First-principles data

Formula & Symmetry & System & Functional & Result \\
\hline
(11$\bar{2}$0) LiLa$_2$TaO$_6$ surface & R$\bar{3}$ & 5.7 Å thick film & r2SCAN & ionization potential (IP) 6.0 eV \\
Mg2Y3Au3In & Amm2 & (010) surface, 6.5 Å film & r2SCAN & E$_{vac}$ − E$_F$ 3.3 eV \\
V$_7$Ge & I4/mmm & - & PBEsol & ΔE$_f$ -0.1 eV per atom \\
Cd8S6TeSe & Pm & - & evGW0@r2SCAN & median optical transition energy 6.421 eV \\